## a free-standing (011) film of 5 cation layers cut from polar orthorhombic (Pca21) ZrO2, polar axis c, bare
one-shot HSE06 on r2SCAN+rVV10 orbitals and geometries results
remark: this method missed its lab check; it may have no barrier to the lower form; only metastable; the k-mesh can miss a band edge
ionisation energy (from the bulk band edge, polarization's positive face): 6.29 eV
ionisation energy (from the bulk band edge, polarization's negative face): 7.60 eV

## free-standing rhombohedral (R3) HfO2(111) slab with 5 cation layers, indexed on a 5.1 × 5.1 × 5.1 Å cell, with 1 × (F⁻ added on the positive face and O replaced by F on the negative face) per 44 Å² cell
r2SCAN+rVV10 results
remark: not checked against measurements; it may have no barrier to the lower form; only metastable; the k-mesh can miss a band edge
ionisation energy (polarization's positive face): 7.69 eV
ionisation energy (polarization's negative face): 7.14 eV
electron affinity (polarization's positive face): 3.22 eV
electron affinity (polarization's negative face): 2.67 eV
calculated band gap (counting any surface states): 4.5 eV